Simulation summary

[r2SCAN meta-GGA] defect complex of an oxygen vacancy and an added hydrogen atom near the a-HfO₂/a-In₂O₃ heterointerface, distance from interface 1 into the amorphous In₂O₃: 6.5 Å (remark: one site in one model; shallow levels aren't counted; the passivant doesn't stay bonded at the defect; a nearby site is lower; a lower state of another sort isn't counted; its depth differs with its charge): charge state stable throughout the band gap of amorphous In₂O₃ = 3 e